monoclinic Li2Cu3Se4O14 in No. 15 by DFT-r2SCAN -> highest phonon frequency ω_max 907 cm-1, highest zone-center longitudinal optical phonon frequency 907 cm-1, mean phonon frequency 379 cm-1, Θ_D from the first moment of the phonon DOS 727 K, largest phonon DOS gap 61 cm-1, vibrational energy at 0 K 70.5 meV per atom